Relaxed structures from a DFT study of these cases:
- an O vacancy with added H near the interface of HfO2/SiO2 on Si(001)
- an O vacancy near the interface of HfO2/SiO2 on Si(001)

They can include metastable forms and reference structures, such as a clean host or a free molecule. Learned potentials proposed many of the starting structures, and made any amorphous part.

A periodic cell (H5Hf33O129Si122, net moment 1 μB), relaxed in r2SCAN:
289
Lattice="10.8885 0 0 0 10.8885 0 1.0762 -0.3654 37.9438" pbc="T T T"
O 2.853 2.738 0.129
O 8.315 8.121 0.18
Si 9.462 9.274 0.247
Si 4.035 3.861 0.273
Si 1.592 1.74 0.406
Si 2.003 7.053 0.361
Si 4.1 9.394 0.4
Si 7.2 6.978 0.48
Si 7.512 1.805 0.553
Si 9.181 3.586 0.588
Si 0.241 8.153 1.526
Si 2.825 0.058 1.598
Si 5.675 2.786 1.637
Si 8.485 0.027 1.698
Si 3.029 5.47 1.706
Si 5.63 8.203 1.725
Si 0.1 2.773 1.839
Si 8.307 5.392 1.781
Si 4.269 1.385 2.96
Si 9.783 6.802 2.981
Si 1.527 9.537 2.983
Si 7.031 9.581 3.029
Si 6.925 4.11 3.144
Si 1.559 4.167 3.055
Si 4.341 6.812 3.114
Si 9.781 1.303 3.179
Si 5.626 0.034 4.369
Si 2.925 2.746 4.36
Si 8.345 2.713 4.427
Si 0.211 5.498 4.426
Si 2.909 8.196 4.372
Si 8.401 8.175 4.351
Si 5.642 5.474 4.519
Si 0.253 10.843 4.478
Si 4.281 9.55 5.749
Si 1.602 1.38 5.772
Si 6.975 1.371 5.769
Si 4.246 4.089 5.788
Si 9.729 4.1 5.761
Si 7.056 6.845 5.787
Si 1.563 6.854 5.77
Si 9.727 9.508 5.782
Si 2.945 0.026 7.145
Si 8.355 0.006 7.104
Si 0.209 2.734 7.117
Si 5.629 2.737 7.126
Si 2.904 5.478 7.123
Si 8.386 5.459 7.149
Si 5.661 8.199 7.122
Si 11.085 8.168 7.15
Si 4.305 1.387 8.513
Si 9.711 1.372 8.466
Si 1.554 4.12 8.481
Si 6.992 4.092 8.485
Si 4.294 6.816 8.475
Si 9.734 6.817 8.525
Si 1.56 9.54 8.484
Si 7.02 9.556 8.496
Si 11.047 -0.011 9.821
Si 8.341 2.722 9.843
Si 2.945 2.789 9.831
Si 2.949 8.19 9.831
Si 5.682 0.033 9.861
Si 11.086 5.448 9.87
Si 5.64 5.451 9.853
Si 8.36 8.186 9.871
Si 1.549 1.39 11.073
Si 9.67 4.102 11.197
Si 1.588 6.826 11.184
Si 6.977 6.824 11.215
Si 4.335 9.544 11.188
Si 7.02 1.371 11.275
Si 4.309 4.109 11.268
Si 9.699 9.545 11.262
Si 2.949 0.088 12.404
Si 11.042 2.664 12.432
Si 11.123 8.173 12.546
Si 2.943 5.516 12.591
Si 8.325 5.486 12.586
Si 5.654 8.178 12.62
Si 8.309 -0.032 12.689
Si 5.671 2.735 12.657
Si 1.508 4.052 13.712
Si 1.646 9.611 13.752
Si 4.27 1.313 13.927
Si 9.766 1.33 13.926
Si 9.74 6.85 13.922
Si 7.003 4.135 14.035
Si 4.223 6.917 14.036
Si 6.974 9.472 14.143
Si 2.614 2.523 15.06
Si 10.923 5.205 15.079
Si 0.532 0.191 15.173
Si 8.72 2.979 15.192
Si 3.258 8.775 15.226
Si 5.082 10.398 15.246
Si 5.837 5.791 15.288
Si 8.766 8.425 15.377
H 6.929 6.788 15.521
O 1.555 1.4 15.604
O 9.826 4.106 15.68
H 0.828 5.822 16.165
O 3.066 3.337 16.397
O 8.186 2.19 16.522
H 5.36 -0.054 16.645
O 11.198 10.291 16.604
O 2.469 8.66 16.696
O 5.184 5.498 16.764
O 8.811 8.008 16.989
Si 1.272 9.374 17.554
O 6.496 3.572 17.887
Si 7.87 2.721 18.018
Si 2.61 3.382 17.95
O 10.044 5.9 18.014
O 1.086 3.974 18.084
Si 5.34 4.673 18.133
Si 9.764 7.483 18.212
O 11.186 8.258 18.209
O 9.242 3.458 18.516
O 2.699 1.895 18.561
O 3.848 4.219 18.619
Si 10.52 4.482 18.662
O 1.959 10.254 18.726
O 7.44 1.514 18.979
O 5.962 5.578 19.323
Si 2.083 0.771 19.532
O 8.996 7.725 19.648
O 0.588 1.306 19.902
O 6.685 10.075 19.993
O 10.744 4.734 20.233
Si 7.546 0.554 20.262
O 9.146 0.276 20.429
Si 6.399 5.189 20.833
O 2.952 0.597 20.879
Si 10.405 1.048 21.059
O 7.843 4.532 21.099
Si 9.205 7.993 21.239
Hf 6.012 8.806 21.325
O 5.294 4.155 21.456
O 6.395 6.665 21.531
O 10.378 8.958 21.581
O 7.096 1.212 21.659
O 3.266 5.762 21.671
Hf 9.731 4.471 21.842
O 10.04 2.425 21.913
O 4.159 8.236 21.887
O 9.335 6.586 22.098
O 7.869 8.577 22.07
O 2.856 3.15 22.179
Si 3.897 4.37 22.206
O 1.56 7.702 22.152
O 11.052 0.285 22.338
Si 3.024 7.191 22.376
O 5.403 10.283 22.583
Hf 3.157 1.042 22.795
Hf 0.701 9.238 23.125
O 11.302 4.823 23.157
Hf 7.592 6.644 23.35
O 2.592 9.961 23.29
Hf 6.588 0.856 23.545
O 4.911 1.964 23.589
O 1.597 1.817 23.742
O 6.478 5.014 23.829
O 3.846 4.606 23.863
Hf 10.442 1.543 23.964
O 8.416 1.988 24.016
O 8.868 4.871 23.964
O 3.354 7.214 24.051
O 5.888 7.624 24.052
Hf 4.445 9.201 24.133
Hf 1.852 3.832 24.184
Hf 10.437 6.039 24.744
O 11.472 7.833 24.662
O 10.64 10.603 24.736
O 8.74 7.462 24.8
O 6.226 10.154 24.899
Hf 7.51 3.612 25.021
Hf 5.047 5.93 24.993
O 3.722 0.342 25.06
O 11.005 3.077 25.264
O 1.386 5.485 25.477
O 6.587 1.677 25.554
Hf 4.548 2.205 25.726
O 2.722 3.014 25.908
O 5.593 4.017 25.938
Hf 2.163 7.323 26.015
O 3.721 8.779 26.035
O 6.706 6.277 26.33
O 3.766 6.03 26.514
O 8.606 9.775 26.53
O 9.796 5.999 26.618
Hf 6.823 -0.24 26.764
Hf 8.302 7.592 26.794
Hf 10.525 10.425 26.792
O 1.458 0.779 26.851
O 8.001 3.762 26.913
O 1.284 9.124 26.871
Hf 3.023 10.48 26.907
O 9.926 1.457 27.036
Hf 0.941 2.718 27.164
O 4.694 0.895 27.356
O 6.496 8.821 27.561
Hf 6.513 4.92 27.899
O 9.976 7.95 28.026
O 1.95 6.91 28.075
O 7.268 1.137 28.198
O 10.393 3.916 28.208
O 2.242 3.796 28.323
Hf 8.879 2.498 28.383
O 4.906 3.673 28.459
Hf 3.382 5.475 28.498
O 8.026 6.176 28.555
Hf 9.958 5.857 28.756
O 5.227 6.393 28.853
O 2.774 9.726 28.868
O 10.623 10.338 28.875
Hf 0.838 8.516 28.98
Hf 5.598 1.883 29.209
O 0.925 1.87 29.348
O 7.301 3.473 29.407
Hf 5.763 8.334 29.392
O 5.409 10.491 29.664
O 3.727 1.512 29.899
O 11.073 6.94 30.116
Hf 2.355 2.974 30.204
O 9.28 1.885 30.277
O 2.905 5.117 30.383
O 7.379 8.209 30.369
Hf 3.604 10.369 30.524
Hf 10.899 0.494 30.587
O 9.537 4.671 30.74
O 4.402 8.476 30.891
O 0.923 9.366 30.887
O 5.85 2.506 31.24
Hf 7.928 3.249 31.397
O 1.942 0.863 31.605
O 1.052 3.693 31.655
Si 7.709 8.407 31.938
Si 10.575 4.509 31.959
O 3.5 3.384 32.072
O 7.068 4.932 32.072
Hf 11.163 7.872 32.139
O 9.17 7.845 32.199
O 9.879 0.094 32.276
O 2.392 7.216 32.258
O 7.46 9.954 32.311
Si 4.828 2.601 32.513
Hf 2.512 5.189 32.461
O 7.806 1.709 32.627
O 11.233 5.819 32.624
O 3.205 9.841 32.7
O 6.498 7.593 32.755
Si 8.406 0.249 32.92
O 4.256 1.118 32.883
O 4.719 5.947 32.943
Si 2.741 0.479 32.994
Hf 4.052 7.957 32.958
O 9.752 3.598 33.061
Si 6.37 5.94 33.09
O 5.438 3.318 33.845
O 11.191 8.725 33.927
O 1.917 0.781 34.313
O 2.431 5.202 34.422
O 8.257 0.069 34.544
O 7.179 5.837 34.503
Si 9.973 3.443 34.723
O 3.408 7.621 34.815
O 11.499 2.887 35.061
O 9.249 7.47 35.234
O 3.478 2.542 35.322
O 8.777 2.516 35.25
O 9.631 4.918 35.276
Si 1.947 1.961 35.437
Si 5.106 2.8 35.372
Si 2.433 6.458 35.439
Si 10.746 8.143 35.356
O 6.189 1.571 35.518
Si 8.477 6.064 35.467
Si 7.803 1.245 35.554
O 11.814 6.986 35.726
O 5.433 3.81 36.611
O 10.798 9.23 36.594
O 1.853 1.274 36.902
O 2.86 5.89 36.902
O 7.855 5.998 36.966
O 8.151 0.785 37.053
H 5.824 9.601 37.133
H 10.745 3.644 37.203
O 4.094 7.893 37.867

A periodic cell (H5Hf33O129Si122, net moment 1 μB), relaxed in r2SCAN:
289
Lattice="10.8885 0 0 0 10.8885 0 1.0762 -0.3654 37.9438" pbc="T T T"
O 2.856 2.747 0.123
O 8.318 8.129 0.172
Si 9.467 9.28 0.237
Si 4.04 3.867 0.264
Si 1.597 1.746 0.4
Si 2.01 7.059 0.355
Si 4.105 9.402 0.389
Si 7.518 1.81 0.547
Si 7.205 6.983 0.471
Si 9.187 3.593 0.579
Si 0.247 8.161 1.518
Si 2.831 0.066 1.59
Si 5.681 2.796 1.631
Si 8.493 0.034 1.693
Si 3.038 5.479 1.7
Si 5.636 8.211 1.715
Si 0.106 2.783 1.831
Si 8.314 5.4 1.772
Si 4.274 1.395 2.952
Si 1.565 4.178 3.048
Si 9.788 6.811 2.973
Si 1.532 9.549 2.975
Si 7.036 9.59 3.021
Si 6.931 4.123 3.136
Si 4.348 6.825 3.108
Si 9.788 1.315 3.174
Si 8.406 8.182 4.343
Si 5.631 0.046 4.359
Si 8.352 2.727 4.42
Si 2.931 2.757 4.353
Si 0.217 5.51 4.418
Si 2.915 8.211 4.365
Si 0.261 -0.031 4.473
Si 5.652 5.489 4.514
Si 4.286 9.567 5.744
Si 1.609 1.395 5.771
Si 6.979 1.385 5.759
Si 4.253 4.103 5.776
Si 9.736 4.114 5.757
Si 1.567 6.87 5.76
Si 7.064 6.858 5.789
Si 9.732 9.519 5.768
Si 2.954 0.043 7.146
Si 8.359 0.018 7.087
Si 0.215 2.752 7.116
Si 5.635 2.753 7.117
Si 2.911 5.495 7.107
Si 5.667 8.22 7.118
Si 11.09 8.185 7.14
Si 8.396 5.468 7.154
Si 4.314 1.411 8.512
Si 9.71 1.381 8.45
Si 1.566 4.143 8.473
Si 6.995 4.097 8.486
Si 4.296 6.833 8.46
Si 9.747 6.836 8.524
Si 1.56 9.556 8.478
Si 7.025 9.582 8.492
Si 11.046 0.011 9.812
Si 8.341 2.712 9.841
Si 2.957 2.818 9.829
Si 5.64 5.471 9.839
Si 2.95 8.204 9.819
Si 5.695 0.066 9.866
Si 11.109 5.475 9.871
Si 8.363 8.207 9.861
Si 1.549 1.418 11.056
Si 9.685 4.105 11.157
Si 1.613 6.846 11.206
Si 6.972 6.847 11.195
Si 4.334 9.567 11.16
Si 7.024 1.384 11.321
Si 4.318 4.142 11.273
Si 9.699 9.565 11.254
Si 2.952 0.117 12.372
Si 11.053 2.699 12.425
Si 8.342 5.495 12.527
Si 11.121 8.206 12.545
Si 2.98 5.55 12.631
Si 5.642 8.209 12.591
Si 8.323 -0.047 12.729
Si 5.69 2.804 12.686
Si 1.503 4.099 13.721
Si 1.653 9.647 13.731
Si 9.744 6.826 13.833
Si 4.253 1.364 13.889
Si 9.77 1.369 13.914
Si 7.043 4.234 14.057
Si 4.285 6.961 14.08
Si 6.936 9.444 14.152
Si 0.534 0.23 15.147
Si 2.604 2.55 15.056
Si 10.901 5.253 15.093
Si 8.728 3.014 15.19
Si 3.241 8.81 15.224
Si 5.046 10.458 15.208
Si 6.016 5.973 15.37
O 1.553 1.425 15.612
O 9.841 4.127 15.699
Si 7.354 7.898 16.019
H 0.805 5.888 16.168
O 3.102 3.332 16.391
O 8.197 2.199 16.505
O 11.135 10.295 16.539
H 5.357 0.017 16.596
O 2.412 8.675 16.671
O 5.261 5.51 16.765
O 8.712 7.772 16.966
H 6.357 8.473 16.979
Si 1.188 9.374 17.507
Si 2.652 3.358 17.947
O 6.546 3.573 17.912
Si 7.901 2.694 18.018
O 1.128 3.946 18.088
Si 5.383 4.673 18.129
O 10.076 5.838 18.056
O 11.079 8.259 18.127
Si 9.707 7.404 18.196
O 2.727 1.864 18.547
O 9.29 3.39 18.53
O 3.894 4.198 18.604
Si 10.561 4.422 18.685
O 1.862 10.25 18.695
O 7.453 1.471 18.952
O 5.982 5.58 19.329
Si 2.067 0.753 19.51
O 8.976 7.672 19.652
O 0.596 1.338 19.904
O 6.709 10.041 19.985
Si 7.562 0.525 20.247
O 10.784 4.664 20.257
O 9.165 0.259 20.416
Si 6.413 5.167 20.835
O 2.94 0.551 20.852
Si 10.416 1.036 21.055
O 7.857 4.505 21.09
Si 9.206 7.959 21.236
Hf 6.025 8.775 21.313
O 5.306 4.13 21.448
O 6.407 6.636 21.544
O 7.107 1.187 21.642
O 10.38 8.927 21.568
O 3.274 5.733 21.664
Hf 9.738 4.444 21.848
O 10.039 2.397 21.927
O 4.172 8.206 21.882
O 9.343 6.558 22.103
O 1.571 7.676 22.137
O 7.876 8.55 22.074
O 2.865 3.119 22.158
Si 3.905 4.339 22.195
O 11.069 0.261 22.323
Si 3.033 7.162 22.367
O 5.416 10.252 22.569
Hf 3.154 1.013 22.768
Hf 0.709 9.211 23.109
O 11.31 4.802 23.158
O 2.6 9.935 23.276
Hf 7.598 6.62 23.358
Hf 6.595 0.83 23.528
O 4.912 1.928 23.568
O 1.605 1.794 23.73
O 6.484 4.986 23.826
O 3.853 4.57 23.853
Hf 10.449 1.515 23.959
O 8.422 1.959 24.014
O 8.875 4.846 23.969
O 3.36 7.183 24.042
O 5.893 7.597 24.057
Hf 4.453 9.175 24.122
Hf 1.857 3.806 24.178
O 11.483 7.808 24.649
Hf 10.445 6.017 24.742
O 10.647 10.574 24.726
O 8.751 7.444 24.801
O 6.23 10.132 24.887
Hf 7.514 3.585 25.018
Hf 5.05 5.9 24.987
O 3.723 0.315 25.051
O 11.012 3.049 25.257
O 6.587 1.653 25.539
O 1.392 5.459 25.476
Hf 4.548 2.178 25.705
O 2.726 2.991 25.903
O 5.596 3.989 25.935
Hf 2.169 7.3 26.008
O 3.725 8.755 26.024
O 6.713 6.252 26.323
O 3.772 6.007 26.509
O 8.609 9.756 26.522
O 9.804 5.98 26.616
Hf 6.827 -0.259 26.753
O 1.461 0.757 26.844
Hf 8.307 7.573 26.791
Hf 10.53 10.402 26.784
O 8.004 3.741 26.909
O 1.288 9.102 26.863
Hf 3.028 10.458 26.896
O 9.929 1.434 27.028
Hf 0.947 2.697 27.159
O 4.694 0.88 27.346
O 6.499 8.803 27.553
Hf 6.518 4.902 27.895
O 9.98 7.934 28.02
O 1.956 6.891 28.069
O 7.269 1.119 28.188
O 10.396 3.895 28.202
O 2.246 3.778 28.319
Hf 8.884 2.476 28.375
O 4.91 3.664 28.464
Hf 3.39 5.456 28.494
O 8.032 6.158 28.551
Hf 9.965 5.837 28.751
O 5.233 6.379 28.848
O 2.78 9.707 28.859
O 10.628 10.32 28.869
Hf 0.844 8.498 28.971
Hf 5.6 1.867 29.2
O 0.93 1.852 29.343
O 7.306 3.454 29.401
Hf 5.767 8.321 29.385
O 5.41 10.477 29.657
O 3.73 1.497 29.893
O 11.079 6.924 30.109
Hf 2.359 2.959 30.199
O 9.284 1.867 30.271
O 2.905 5.103 30.379
O 7.385 8.202 30.36
Hf 3.605 10.353 30.515
Hf 10.904 0.476 30.58
O 9.543 4.655 30.733
O 4.405 8.463 30.884
O 0.932 9.351 30.879
O 5.855 2.489 31.233
Hf 7.932 3.233 31.39
O 1.946 0.849 31.6
O 1.057 3.676 31.652
Si 7.715 8.394 31.93
Si 10.58 4.495 31.953
O 3.505 3.371 32.065
O 7.073 4.917 32.065
Hf 11.169 7.857 32.13
O 9.176 7.83 32.19
O 9.885 0.079 32.272
O 2.397 7.202 32.253
O 7.466 9.94 32.311
Si 4.834 2.587 32.506
Hf 2.517 5.175 32.457
O 7.812 1.696 32.623
O 11.238 5.805 32.618
O 6.503 7.579 32.744
O 3.21 9.829 32.694
Si 8.412 0.236 32.918
O 4.261 1.106 32.881
O 4.725 5.934 32.937
Si 2.747 0.466 32.989
Hf 4.058 7.944 32.95
O 9.755 3.587 33.055
Si 6.375 5.927 33.081
O 5.444 3.307 33.837
O 11.197 8.716 33.916
O 1.923 0.772 34.308
O 2.436 5.195 34.419
O 8.262 0.061 34.542
O 7.186 5.828 34.495
Si 9.978 3.436 34.717
O 3.414 7.614 34.808
O 11.504 2.88 35.054
O 8.781 2.51 35.246
O 9.255 7.465 35.226
O 3.484 2.537 35.316
O 9.636 4.912 35.269
Si 10.752 8.139 35.348
Si 1.952 1.955 35.429
Si 5.111 2.795 35.365
Si 2.438 6.453 35.433
Si 7.807 1.24 35.55
O 6.194 1.565 35.516
Si 8.483 6.058 35.458
O 11.819 6.982 35.721
O 5.438 3.81 36.601
O 10.803 9.229 36.583
O 1.858 1.274 36.897
O 2.866 5.891 36.899
O 7.862 5.999 36.959
O 8.155 0.784 37.051
H 5.827 9.609 37.122
H 10.75 3.651 37.195
O 4.098 7.9 37.858

A periodic cell (H5Hf33O129Si122, charge +1), relaxed in r2SCAN:
289
Lattice="10.8885 0 0 0 10.8885 0 1.0762 -0.3654 37.9438" pbc="T T T"
O 2.846 2.735 0.142
O 8.306 8.12 0.195
Si 9.455 9.27 0.243
Si 4.029 3.857 0.268
Si 1.583 1.737 0.398
Si 1.995 7.047 0.354
Si 4.091 9.393 0.391
Si 7.506 1.8 0.545
Si 7.191 6.973 0.474
Si 9.174 3.583 0.581
Si 0.232 8.146 1.522
Si 2.816 0.055 1.592
Si 5.668 2.781 1.633
Si 8.477 0.023 1.694
Si 3.022 5.465 1.701
Si 5.62 8.199 1.716
Si 0.09 2.768 1.833
Si 8.298 5.386 1.776
Si 4.26 1.379 2.954
Si 1.549 4.162 3.047
Si 9.772 6.795 2.977
Si 1.518 9.533 2.976
Si 7.021 9.576 3.021
Si 6.917 4.106 3.139
Si 4.33 6.812 3.105
Si 9.772 1.3 3.174
Si 8.386 8.167 4.345
Si 5.615 0.027 4.362
Si 2.913 2.74 4.351
Si 8.337 2.707 4.422
Si 0.2 5.489 4.42
Si 2.898 8.192 4.366
Si 5.632 5.474 4.509
Si 0.244 10.839 4.47
Si 4.268 9.546 5.745
Si 1.591 1.375 5.768
Si 6.966 1.363 5.761
Si 4.235 4.088 5.771
Si 9.72 4.092 5.758
Si 1.55 6.848 5.761
Si 7.039 6.84 5.788
Si 9.716 9.502 5.767
Si 2.932 0.02 7.141
Si 8.346 -0.004 7.092
Si 5.617 2.737 7.106
Si 11.085 2.726 7.117
Si 8.371 5.446 7.143
Si 2.892 5.472 7.108
Si 5.642 8.195 7.125
Si 11.068 8.162 7.136
Si 4.298 1.393 8.494
Si 9.698 1.355 8.462
Si 1.552 4.115 8.471
Si 6.979 4.073 8.479
Si 4.269 6.807 8.473
Si 9.716 6.811 8.512
Si 1.539 9.53 8.474
Si 7.013 9.552 8.491
Si 11.032 -0.026 9.823
Si 5.684 0.056 9.84
Si 8.32 2.692 9.841
Si 2.94 2.782 9.824
Si 5.625 5.44 9.837
Si 11.074 5.443 9.849
Si 2.913 8.179 9.829
Si 8.343 8.172 9.87
Si 1.537 1.386 11.059
Si 4.307 9.579 11.127
Si 9.664 4.083 11.156
Si 1.527 6.836 11.197
Si 6.95 6.806 11.208
Si 7.003 1.36 11.312
Si 4.309 4.103 11.263
Si 9.673 9.533 11.267
Si 2.949 0.096 12.388
Si 11.027 2.656 12.407
Si 8.333 5.454 12.546
Si 5.62 8.228 12.549
Si 2.888 5.48 12.557
Si 11.066 8.174 12.599
Si 8.289 -0.076 12.721
Si 5.655 2.743 12.694
Si 1.493 4.02 13.71
Si 1.668 9.599 13.732
Si 4.264 1.295 13.937
Si 9.791 1.287 13.897
Si 9.689 6.785 13.946
Si 4.048 7.078 13.881
Si 7.117 4.07 14.043
Si 6.929 9.399 14.167
H 5.214 6.164 14.477
Si 0.553 0.186 15.146
Si 2.613 2.506 15.06
Si 10.931 5.175 15.091
Si 8.798 2.899 15.219
Si 3.231 8.815 15.295
Si 5.08 10.398 15.277
Si 6.433 5.837 15.473
Si 8.075 7.654 15.459
O 1.554 1.389 15.62
O 9.872 4.053 15.707
H 0.84 5.832 16.149
O 3.078 3.348 16.365
O 8.241 2.124 16.541
O 11.115 10.262 16.528
H 5.379 -0.053 16.669
O 2.393 8.665 16.713
O 5.493 5.695 16.793
O 8.666 7.886 16.993
Si 1.175 9.403 17.547
O 6.575 3.611 17.791
Si 2.659 3.431 17.933
Si 7.913 2.71 18.024
O 10.043 5.886 18.004
O 1.137 4.027 18.079
Si 5.457 4.733 18.117
Si 9.685 7.452 18.214
O 11.069 8.296 18.175
O 9.293 3.437 18.506
O 3.93 4.311 18.488
O 2.749 1.961 18.584
Si 10.553 4.484 18.676
O 1.875 10.336 18.663
O 7.403 1.555 19.003
O 6.054 5.568 19.346
Si 2.081 0.824 19.525
O 8.948 7.699 19.655
O 0.603 1.387 19.906
O 6.707 10.079 19.992
O 10.764 4.744 20.239
Si 7.559 0.561 20.268
O 9.17 0.318 20.377
O 2.952 0.587 20.855
Si 6.435 5.184 20.876
Si 10.415 1.078 21.054
O 7.87 4.512 21.124
Si 9.205 7.995 21.243
Hf 6.026 8.817 21.342
O 5.305 4.156 21.451
O 6.424 6.668 21.548
O 10.395 8.955 21.534
O 7.129 1.199 21.674
O 3.278 5.759 21.662
O 4.172 8.229 21.846
O 10.049 2.44 21.923
Hf 9.757 4.484 21.867
O 9.344 6.594 22.102
O 1.575 7.704 22.129
O 7.887 8.594 22.086
O 2.875 3.143 22.163
Si 3.907 4.369 22.206
O 11.048 0.286 22.32
Si 3.039 7.193 22.36
O 5.399 10.294 22.585
Hf 3.172 1.038 22.786
Hf 0.709 9.235 23.103
O 11.327 4.837 23.161
O 2.598 9.96 23.272
Hf 7.609 6.661 23.375
Hf 6.6 0.855 23.561
O 4.922 1.964 23.588
O 1.61 1.813 23.728
O 6.494 5.023 23.821
O 3.855 4.607 23.858
Hf 10.453 1.538 23.968
O 8.429 1.989 24.022
O 8.887 4.878 23.969
O 3.369 7.222 24.035
O 5.897 7.637 24.049
Hf 4.448 9.21 24.143
Hf 1.864 3.829 24.19
O 11.492 7.832 24.644
O 10.652 10.596 24.725
Hf 10.453 6.043 24.758
O 8.764 7.474 24.812
O 6.235 10.155 24.901
Hf 7.521 3.615 25.021
Hf 5.057 5.933 24.988
O 3.729 0.337 25.05
O 11.018 3.076 25.258
O 1.401 5.483 25.485
O 6.597 1.678 25.557
Hf 4.558 2.205 25.727
O 2.732 3.011 25.906
O 5.601 4.018 25.926
Hf 2.174 7.324 26.014
O 3.73 8.78 26.036
O 6.721 6.274 26.318
O 3.779 6.035 26.508
O 8.613 9.779 26.532
O 9.811 6 26.626
Hf 6.827 -0.243 26.773
O 1.464 0.78 26.842
Hf 8.311 7.597 26.806
Hf 10.533 10.426 26.788
O 8.009 3.763 26.911
O 1.289 9.122 26.866
Hf 3.027 10.481 26.909
O 9.933 1.459 27.028
Hf 0.947 2.719 27.167
O 4.7 0.89 27.351
O 6.508 8.813 27.561
Hf 6.521 4.92 27.895
O 9.979 7.951 28.034
O 1.961 6.912 28.072
O 7.275 1.135 28.199
O 10.399 3.914 28.209
O 2.251 3.794 28.321
Hf 8.886 2.496 28.381
O 4.915 3.668 28.445
Hf 3.389 5.474 28.494
O 8.031 6.177 28.554
Hf 9.963 5.854 28.764
O 5.234 6.389 28.848
O 2.776 9.729 28.866
O 10.631 10.34 28.869
Hf 0.844 8.516 28.978
Hf 5.604 1.885 29.206
O 0.931 1.869 29.341
O 7.306 3.473 29.404
Hf 5.769 8.329 29.392
O 5.414 10.485 29.655
O 3.735 1.512 29.896
O 11.083 6.937 30.117
Hf 2.36 2.972 30.202
O 9.286 1.886 30.276
O 2.913 5.115 30.38
O 7.385 8.205 30.369
Hf 3.612 10.368 30.52
Hf 10.904 0.492 30.584
O 9.54 4.673 30.74
O 4.405 8.474 30.889
O 0.924 9.366 30.884
O 5.854 2.505 31.237
Hf 7.931 3.248 31.395
O 1.946 0.865 31.601
O 1.056 3.695 31.651
Si 7.712 8.405 31.939
Si 10.579 4.51 31.958
O 3.503 3.383 32.07
O 7.07 4.93 32.071
Hf 11.165 7.871 32.136
O 9.173 7.843 32.202
O 9.883 0.092 32.273
O 2.395 7.217 32.257
O 7.462 9.953 32.309
Si 4.832 2.601 32.509
Hf 2.517 5.19 32.456
O 7.81 1.71 32.628
O 11.236 5.819 32.625
O 3.208 9.841 32.697
O 6.5 7.592 32.755
Si 8.409 0.247 32.916
O 4.259 1.119 32.885
O 4.72 5.946 32.94
Si 2.744 0.479 32.989
Hf 4.055 7.957 32.956
O 9.756 3.597 33.06
Si 6.37 5.939 33.086
O 5.438 3.318 33.844
O 11.194 8.723 33.928
O 1.918 0.782 34.308
O 2.43 5.199 34.42
O 8.261 0.066 34.541
O 7.178 5.834 34.502
Si 9.974 3.442 34.719
O 3.41 7.618 34.816
O 11.499 2.888 35.066
O 9.25 7.468 35.24
O 3.479 2.54 35.33
O 8.78 2.515 35.255
O 9.631 4.915 35.278
Si 1.946 1.961 35.43
Si 5.106 2.797 35.366
Si 2.433 6.455 35.432
Si 10.748 8.139 35.353
Si 7.804 1.244 35.546
O 6.19 1.571 35.52
Si 8.477 6.06 35.46
O 11.816 6.986 35.734
O 5.43 3.805 36.613
O 10.793 9.226 36.596
O 1.848 1.272 36.898
O 2.858 5.882 36.9
O 7.853 5.993 36.963
O 8.145 0.78 37.05
H 5.815 9.6 37.125
H 10.744 3.647 37.202
O 4.081 7.892 37.872
